Simulation summary

Q: What does r2SCAN give for the tetragonal CrMgO4(001) surface (I4_1/a, tetragonal) (non-spin-polarized)?
A: The E_vac − E_VBM is 8.3 eV.

Q: What does r2SCAN+U+rVV10 give for the monoclinic Fe7Ca2O11(102) surface (C2/m, monoclinic)?
A: The E_vac − E_VBM is 4.9 eV.

Task: estimate the r2SCAN+rVV10 result for the orthorhombic MoCsO2F3(011) surface (Imma, orthorhombic).
Answer: E_vac − E_VBM 6.9 eV

Task: estimate the r2SCAN result for the rocksalt GeTe(100) surface.
Answer: E_vac − E_VBM 4.4 eV

Q: What does r2SCAN+U give for the (001) surface of Na2MnCr2O6 (Cmcm)?
A: The E_vac − E_VBM is 1.7 eV.

Task: estimate the r2SCAN+rVV10 result for the stannite-type SnZnCu2S4(001) surface.
Answer: E_vac − E_VBM 5.0 eV
As measured, SnZnCu2S4 (I-4) has an ionisation energy of 5.28 eV (single crystal, XPS).

Q: What does r2SCAN give for the trigonal GaCaLiF6(10-10) surface (P-31c, trigonal)?
A: The E_vac − E_VBM is 9.1 eV.

Task: estimate the r2SCAN result for the (010) surface of CdZn2O3 (Cc).
Answer: E_vac − E_VBM 5.7 eV

Q: What does r2SCAN give for the tetragonal MgGeTeO6(100) surface (P4_2nm, tetragonal)?
A: The E_vac − E_VBM is 8.2 eV.

Q: What does r2SCAN give for the orthorhombic Ta2Bi2CaO9(100) surface?
A: The E_vac − E_VBM is 7.6 eV.

Task: estimate the r2SCAN+rVV10 result for the orthorhombic YSI(001) surface (Pmmn, orthorhombic).
Answer: E_vac − E_VBM 6.9 eV

Q: What does r2SCAN+U give for the trigonal In4Sc2O9(01-12) surface (P-3c1, trigonal)?
A: The E_vac − E_VBM is 6.0 eV.

Task: estimate the r2SCAN+rVV10 result for the orthorhombic BiLaS3(100) surface (Pnma, orthorhombic).
Answer: E_vac − E_VBM 5.7 eV

Q: What does r2SCAN give for the (102) surface of Zn3BeO4 (I-42m)?
A: The E_vac − E_VBM is 6.3 eV.

Task: estimate the r2SCAN+rVV10 result for the orthorhombic Al2CaSe2S2(011) surface (Cccm, orthorhombic).
Answer: E_vac − E_VBM 6.8 eV

Task: estimate the r2SCAN+rVV10 result for the (001) surface of Cs2WSe4 (Pnma).
Answer: E_vac − E_VBM 4.9 eV

Task: estimate the r2SCAN result for the orthorhombic AlSr3Sb3(001) surface (Cmce, orthorhombic).
Answer: E_vac − E_VBM 3.7 eV

Q: What does r2SCAN give for the (105) surface of Mg5Se4S (Immm)?
A: The E_vac − E_VBM is 5.6 eV.

Q: What does r2SCAN give for the monoclinic Al2SiTe(001) surface (C2/m, monoclinic)?
A: The E_vac − E_VBM is 4.5 eV.

Task: estimate the r2SCAN result for the orthorhombic Nb3NaO8(001) surface (Pmmn, orthorhombic).
Answer: E_vac − E_VBM 7.0 eV

Task: estimate the r2SCAN result for the orthorhombic AuLaS2(010) surface (Pnnm, orthorhombic).
Answer: E_vac − E_VBM 6.3 eV

Q: What does r2SCAN+rVV10 give for the (001) surface of Eu4Sb2O (I4/mmm)?
A: The E_vac − E_VBM is 2.6 eV.

Q: What does r2SCAN+U+rVV10 give for the monoclinic VZrO4(010) surface (P2/c, monoclinic)?
A: The E_vac − E_VBM is 6.2 eV.

Q: What does r2SCAN give for the (112) surface of PrPaO4 (I41/amd) (remark: 4f levels left out)?
A: The E_vac − E_VBM is 6.3 eV.